First-principles data

N vacancy in the near-interface region of Si3N4 on polar-face GaN, 2.2 Å into the amorphous Si3N4 from interface 2, the N face, (000-1), of GaN against Si3N4, at a site bonded to 3 Si by HISS (remark: one site in one model; a metastable level in HSE06; a nearby site is lower; a lower state of another sort isn't counted; its rebonding leaves an atom further out short of a bond; not converged with the cell's size; the same calculation in HSE06 missed its lab check) -> defect transition level (+3/+2) above E_V of GaN 2.16 eV
F on N's site near the interface of Al2O3 on GaN(0001), 0.4 Å into the GaN from interface 1, the Ga face, (0001), of GaN against Al2O3 by DFT (r2SCAN) (remark: one site in one model; a metastable level in HSE06; the same calculation in HSE06 missed its lab check) -> defect transition level (+2/+1) above E_V of GaN 1.98 eV
oxygen vacancy with an added hydrogen atom near the interface of SiO2 deposited on the polar faces of GaN, 2.5 Å into the amorphous SiO2 from interface 1, the Ga face, (0001), of GaN against SiO2 by DFT (r2SCAN) (remark: one site in one model; a metastable level in HSE06; the passivant doesn't stay bonded at the defect; the same calculation in HSE06 missed its lab check) -> defect transition level (0/-1) above E_V of GaN 1.56 eV